Calculated properties

Within r2SCAN, PbCd5S6 in R3 (remark: without LO-TO splitting) is found to have an ω_max(Γ) of 308 1/cm.
Nb3W2Mo2 in R-3m was studied in PBEsol (remark: without LO-TO splitting), where its ω_max(Γ) equals 256 1/cm.
InSiTe3 in P-31m (uniaxially strained by -2.4% along [1-100], zero transverse strain) was studied in HSE06+D3 (remark: without LO-TO splitting), where its ω_max(Γ) equals 502 1/cm.
ZrS in I41md was studied in r2SCAN (remark: without LO-TO splitting), where its ω_max(Γ) equals 340 1/cm.